* PbGe4O9 in C2, neutral Ge vacancy (site 1 of 3), 28-atom cell: TASK cell spin magnetic moment 2 μB, largest single-site spin moment (m_max) 0.362 μB
* hexagonal LaPdSi in P63/mmc: DFT (PBEsol) softest optical mode frequency at q = 0 (negative if unstable) 69.21 cm^-1
* orthorhombic RuCo2Ni2Al5 in Amm2, (010) facet, film thickness 4.0 Å: DFT (PBEsol) work function Φ 4.73 eV
* Sc2TaB2 in C2/c: vdW-DF-cx (remark: doubtful: it includes the strain energy of another functional's geometry) formation energy -0.21 eV atom⁻¹
* tetragonal V4W5 in I4/mmm, (100) facet, film thickness 9.2 Å: DFT (PBEsol) work function Φ 3.85 eV
* orthorhombic Ag2CdSiSe2Te2 in Fmm2, (110) facet, film thickness 12.1 Å: DFT-LDA (remark: doubtful: the cells may differ in a second way, such as a distortion that only some of them made, so their differences needn't come from the stated change) EA 4.72 eV
* tetragonal YNi4Sb2 in P42/mnm, (100) facet, film thickness 3.7 Å: r2SCAN+rVV10 surface energy γ 1.62 J m-2
* 2H-silver aluminate, (10-10) facet, film thickness 7.5 Å: DFT (PBEsol) EA 4.06 eV
* monoclinic Pd5Zn in C2/m: HISS mean atomic volume 14.7 Å³/atom
* trigonal LaAlWO6 in P312, (11-20) facet, film thickness 7.6 Å: DFT (PBEsol) surface energy γ 1.28 J m-2
* Ti5Sb in Cmmm, (100) surface, 12.0 Å film: r2SCAN+SOC (remark: doubtful: it includes the strain energy of another functional's geometry) surface energy γ 1.70 J m-2
* Lu5ScAl2N in I4mm: DFT (r2SCAN) formation energy -0.66 eV atom⁻¹